[r²SCAN] Hf2Ru5B2Sb (space group P4/mbm, #127): formation enthalpy = -0.68 eV atom⁻¹
[r²SCAN] TaNbNi (space group Fddd, #70): formation enthalpy = -0.19 eV atom⁻¹
[r²SCAN] SrCoSn3 (space group I4mm, #107): formation enthalpy = -0.30 eV atom⁻¹
[r2SCAN+rVV10] C10H14N2O3 (space group P-1, #2): formation enthalpy = -0.20 eV atom⁻¹
[r²SCAN] Ca4YAu5 (space group P4/mmm): formation enthalpy = -0.84 eV atom⁻¹
[r²SCAN] Sc6Sn2O (space group Fm-3m, #225): formation enthalpy = -1.12 eV atom⁻¹
[r²SCAN] CoRh3Pt2 (space group C2/m, #12): formation enthalpy = -0.02 eV atom⁻¹
[r²SCAN] Sc2MgPd2 (space group Immm, #71): formation enthalpy = -0.70 eV atom⁻¹
[r²SCAN] V6FeRh (space group Cmmm): formation enthalpy = -0.18 eV atom⁻¹
[r²SCAN] Rb3CdPb4 (space group Pmmn, #59): formation enthalpy = -0.28 eV atom⁻¹
[r²SCAN] Ti6SnN (space group R-3m): formation enthalpy = -0.65 eV atom⁻¹
[r2SCAN+U] Sr4MnPdO8 (space group Cmmm): formation enthalpy = -2.42 eV atom⁻¹
[r²SCAN] Sc6SiBi2 (space group P-62m): formation enthalpy = -0.68 eV atom⁻¹
[r²SCAN] WRh5Pt2 (space group I4/mmm, #139): formation enthalpy = -0.21 eV atom⁻¹
[r2SCAN+U] Cs4PbNp3O12 (space group Im-3m, #229): formation enthalpy = -2.57 eV atom⁻¹
[r²SCAN] LuAu3Al7 (space group R-3c, #167): formation enthalpy = -0.53 eV atom⁻¹
[r²SCAN] La8PtZn2 (space group C2/m, #12): formation enthalpy = -0.35 eV atom⁻¹
[r²SCAN] CaLa3Rh2Si6 (space group P6/mmm, #191): formation enthalpy = -0.91 eV atom⁻¹
[r²SCAN] YbPu(PO4)2 (space group C2): formation enthalpy = -3.08 eV atom⁻¹
[r²SCAN] Zr3Ti3SiAs2 (space group P-62m): formation enthalpy = -1.05 eV atom⁻¹
[r2SCAN+rVV10] Cs6TeI2Br2 (space group C2/m, #12): formation enthalpy = -1.65 eV atom⁻¹
[r2SCAN+rVV10] CaTe (space group P6_3/mmc, #194): formation enthalpy = -1.88 eV atom⁻¹; vs experimental value: CaTe (NaCl type, Fm-3m): formation enthalpy = -65 kcal/mol, or -1.41 eV/atom (298 K)
[r²SCAN] Sc4Ga3Ge (space group Pmm2): formation enthalpy = -0.75 eV atom⁻¹
[r²SCAN] Ce3ONSe2 (space group C2/m, #12): formation enthalpy = -2.52 eV atom⁻¹
[r²SCAN] Pd6AuSn (space group P4/mmm, #123): formation enthalpy = -0.28 eV atom⁻¹
[r²SCAN] Ca3Ag4Al4 (space group I-43m): formation enthalpy = -0.27 eV atom⁻¹
[r²SCAN] Ca2Pt4AgGa3 (space group P-4m2): formation enthalpy = -0.83 eV atom⁻¹
[r²SCAN] LaIrGe2Si (space group I4mm, #107): formation enthalpy = -0.80 eV atom⁻¹
[r²SCAN] ScZr3C4 (space group P2/c): formation enthalpy = -0.85 eV atom⁻¹
[r²SCAN] Nb2Ru3Si2 (space group R3m, #160): formation enthalpy = -0.60 eV atom⁻¹
[r²SCAN] Pa2RhC2 (space group I4/mmm, #139): formation enthalpy = -0.71 eV atom⁻¹
[r²SCAN] W2Rh3Ir3 (space group Pm, #6): formation enthalpy = -0.33 eV atom⁻¹